Calculated properties

| compound | space group | system | theory | average transverse strain [%] |
|---|---|---|---|---|
| ScAgGa | P-6m2 | +1.5% uniaxial strain along [1-100] | DFT (r2SCAN) | -0.432 |
| C16 NiZr2 | I4/mcm, #140 | +1.5% uniaxial strain along [110] | DFT (r2SCAN) | -0.700 |
| K2AgIrCl6 | P-3m1 | +1% uniaxial strain along [1-100] | hybrid DFT (HSE06) | -0.183 |
| ZnMg3O4 | P3m1, #156 | -2% uniaxial strain along [0001] | DFT (r2SCAN) | 0.560 |
| TiHf4S6Se4 | P3m1, #156 | -0.5% uniaxial strain along [1-100] | r²SCAN+D3(BJ) | 0.093 |
| CdInPSe | R3m | -4.5% uniaxial strain along [0001] | DFT (r2SCAN) | 1.287 |
| HfIn2MgO6 | R3, #146 | -4.5% uniaxial strain along [11-20] | hybrid DFT (HSE06) | 1.656 |
| GaAgO2 | I-42d, #122 | -1.2% uniaxial strain along [110] | hybrid DFT (HSE06) | 0.516 |
| Mo2RuRh3Si2 | I4mm | -2.4% uniaxial strain along [110] | DFT (r2SCAN) | 0.561 |
| Sn3Pb3S2Se4 | P-3m1, #164 | +2.25% uniaxial strain along [1-100] | DFT (r2SCAN) | -0.675 |
| SeS2 | C2 | +1.5% uniaxial strain along [010] | r²SCAN+D3(BJ) | -0.519 |
| Ga2TiMg | P4/mmm, #123 | +1.6% uniaxial strain along [001] | DFT (r2SCAN) | -0.382 |
| Rh3Pt3Au2Zn4 | I4/mmm | -1.6% uniaxial strain along [001] | DFT (r2SCAN) | 0.755 |
| Si3Ge2Sn | P3m1, #156 | -1.6% uniaxial strain along [0001] | hybrid DFT (HSE06) | 0.269 |
| wurtzite CdSe | - | +0.75% uniaxial strain along [11-20] | DFT (r2SCAN) | -0.275 |
| SrPb3S4 | R-3m | -1% uniaxial strain along [1-100] | DFT (r2SCAN) | 0.309 |